According to ωB97M-V/SMD//B3LYP-D4, the rupture of the Si–N bond of SiF$_{3}$-N(SiH$_{3}$)$_{2}$ (a model cluster for silicon nitride) by a water molecule with the aid of ethane-1,2-diamine in aqueous solution (3 additional explicit H₂O, etchant at 1 mol L⁻¹, associative reaction path) (remark: this method missed its lab check; the change with temperature is unreliable; ωB97M-V's Si-N barriers are far below those from measured etch rates) has a free energy of activation ΔG$_{act}$ (80 °C, max. rise from reactants or any prior minimum) of 48.6 kJ/mol and a log10 of the per-bond transition state theory rate in s⁻¹ at 80 °C in 1 M etchant of 5.7.
According to ωB97M-V/SMD//B3LYP-D4, the aqueous cleavage of the Si-O bond of Si(CH3)3-OSi(CH3)2(OSi(CH3)3) by acid hydrolysis with H3O⁺ (adduct-free direct pathway, 1 M etchant, 3 added explicit waters) (remark: this method missed its lab check; the change with temperature is unreliable; probably too high, as the hydronium must stay beside the bond) has a free energy of activation ΔG$_{act}$ (80 °C, max. rise from reactants or any prior minimum) of 93.1 kJ/mol, a log10 of the per-bond transition state theory rate in s⁻¹ at 80 °C in 1 M etchant of -0.9, a free energy of activation ΔG$_{act}$ (160 °C, max. rise from reactants or any prior minimum) of 105.8 kJ/mol and a log10 of the per-bond transition state theory rate in s⁻¹ at 160 °C in 1 M etchant of 0.2.